DFT results

With DFT-r2SCAN, we obtain for La2Pt2Sb (P4/mbm, No. 127) a net spin moment of 0.0 Bohr magnetons per atom.

With DFT-PBEsol, we obtain for CrH2 (Pnma) a net spin moment of 0.0 Bohr magnetons per atom.

With DFT-r2SCAN, we obtain for Cs3PdH5 (P4/mbm, No. 127) a net spin moment of 0.0 Bohr magnetons per atom.

With r2SCAN+U, we obtain for FeV(BO3)2 (R-3, No. 148) a net spin moment of 0.3 Bohr magnetons per atom.

Calculations on YF3 (P-3m1) with DFT-HSE06 yield a net spin moment of 0.0 Bohr magnetons per atom.

With r2SCAN+rVV10, we obtain for CaIrSi (P4/nmm, No. 129) a net spin moment of 0.0 Bohr magnetons per atom.

With DFT-PBE, we obtain for La3Ni2N3 (I4/mmm) a net spin moment of 0.0 Bohr magnetons per atom.

Calculations on YTiB4 (Cmmm, No. 65) with DFT-r2SCAN yield a net spin moment of 0.1 Bohr magnetons per atom.